Within r²SCAN+rVV10//rev-vdW-DF2, the surface reaction cyclo[C(CHCH)CH(O)CHCHCHCH](ads) → cyclo[C(CHC)CH(O)CHCHCHCH](ads) + H(ads) on Ru(10-11) (remark: the same calculation in rev-vdW-DF2 missed its lab check) is found to have an activation barrier relative to the adsorbed reactant of 0.45 eV.
An F atom (bonded to Si, and to W of the surface; F-Si 1.84 Å, F-surface W 2.12 Å; one of 2 alike) of intact adsorbed SiF4 on pristine tungsten (110) substrate (surface coverage 0.88 nm⁻²) was studied in RPBE ΔSCF on r²SCAN+rVV10 geometries (remark: its lab check passed, but had no case like this; partly dissociated, with a bond stretched by over 18%; at best metastable, as a reacted form is lower), where its binding energy Eb of the fluorine 1s level with respect to the Fermi energy after calibration to one experimental line equals 684.73 eV.
SnO₂ (P42/mnm) doped on the O site at an atomic ratio Cl/(Cl + O) = 1.56% (8.6×10²⁰ cm⁻³) (ordered neutral dopants, lattice constants fixed at pristine r2SCAN values, dopant site symmetry mm2, SOC neglected) was studied in LAK on r²SCAN geometries (remark: not checked against measurements; another form is close in energy, and other methods may prefer it), where its electron Fermi energy (EF − Ec) from the unperturbed host band structure at the same carrier concentration equals 1.074 eV and its density of states at EF with the host bands unperturbed and EF shifted to give the same electron concentration equals 1.5e+21 per eV per cm³.
Within RPBE//rev-vdW-DF2, CH₂CO* dissociation to CH₂* + CO* on CoSi₂(111)-Si (remark: not checked against measurements) is found to have a reaction energy at infinite separation of the adsorbed species of -0.30 eV.
Within r²SCAN, Cl at the Σ7 (321)[-111] symmetric tilt grain boundary in bcc Mo (Γ = 1/0.93 atoms/nm²) (remark: only its sign was checked against measurements) is found to have a Δ(2γ_int) per solute atom in the Rice-Wang model, solute at its most stable site on either fracture surface (negative = embrittling) of -4.46 eV and a solute-induced change in work of separation, with the solute at its most stable site on either fracture surface of -0.77 J/m².
the gas-phase reaction MoOCl4 + Si(NH2)(OSiH3)3 → MoO(NH2)Cl3 + SiCl(OSiH3)3 (second reactant: a molecular model of an amino group on oxide; surface modeled: silicon oxynitride) was studied in transition-state theory with Eckart tunneling on ωB97M-V//ωB97X-D3(BJ) (remark: not checked against measurements), where its log10 of the ratio of reaction rate to collision rate at 100 °C in the high-pressure limit equals -10.9, its log10 of the ratio of reaction rate to collision rate at 200 °C in the high-pressure limit equals -10.4, its log10 of the ratio of reaction rate to collision rate at 300 °C in the high-pressure limit equals -10.1 and its log10 of the ratio of reaction rate to collision rate at 400 °C in the high-pressure limit equals -9.8.
Within rev-vdW-DF2, the elementary step *OH → *H + *O on the Si-terminated (10-12) surface of NbSi₂ (remark: this method missed its lab check) is found to have an activation barrier relative to the adsorbed reactant of 0.89 eV.
wurtzite AlN with In on 16.7% of the cation sites ((0001) film at +2% biaxial strain, one quasi-random Al40In8N48 cell, uniform polarization reversal through the layered hexagonal structure) was studied in r²SCAN+rVV10 (remark: this method missed its lab check; real films switch at far lower fields), where its intrinsic coercive field from max. dE/dP along the path, forward switching equals 32.2 MV/cm and its Ec,int from the path's maximum slope, backward direction equals 32.0 MV/cm.
Within scalar-relativistic MP2, an isolated neutral Mo–Os atom pair (lowest electronic state found, head-on collision, vs. center-of-mass energy) (remark: not checked against measurements; lacks spin-orbit coupling, which matters here; less sure, as one determinant describes the pair poorly; far from CCSD(T), as second order isn't enough) is found to have a distance of closest approach r0 at E = 1 eV of 1.589 Å and a distance of closest approach r0 at E = 3 eV of 1.560 Å.
An O atom (bonded to 2 In, 1 Ga and 1 Zn at 1.89 to 2.25 Å) in amorphous InGaZnO4 (cooled at 3 K/ps) (defect-free, quenched sample 8) was studied in r²SCAN with semicore states (remark: such values missed their lab check; a learned potential made the glass), where its nuclear quadrupole coupling constant C_Q of ¹⁷O equals 1.64 MHz.
A free-standing 1.05 nm thick (110) film of RuAl (Pm-3m) (5 atomic layers, with 7.9 H atoms/nm² adsorbed in an ordered layer on the top face, 300 K, current along [001]) was studied in PBEsol on rescaled r²SCAN geometries (remark: not checked against measurements; functionals differ widely on its moments), where its ballistic conductance per unit width equals 13.3 G₀/nm, its ballistic conductance per unit cross-sectional area equals 0.982 ×10¹⁵ S/m², its Sharvin conductance per unit area relative to the bulk value equals 0.767, its electrical conductivity normalized to the bulk value for the same constant relaxation time equals 0.569 and its G_bal/G_bal,clean along the same crystal direction equals 0.838.
Within PBEsol ΔSCF on HSE06 geometries, a Si atom (bonded to 4 Si at 2.33 to 2.36 Å; 2.6 Å from the defect's centre; 6.5 Å into the Si from the interface) at interstitial H (charge -1; 9.1 Å into the Si from the interface) in a stack of atomistic model 2 of SiO₂ on the (001) surface of silicon (remark: atoms' shifts narrowly missed their lab check; one small model of the interface; the frozen core made Si's shifts 12% too large in test molecules) is found to have a Si 2p XPS chemical shift from the mean binding energy inside the defect-free silicon of -0.47 eV, an initial-state (IS) core-level shift ΔEIS of Si 2p, with the mean binding energy inside the defect-free silicon taken as zero of -0.44 eV and a Si 2p XPS shift, screening part (ref. average peak position inside defect-free silicon) of -0.03 eV.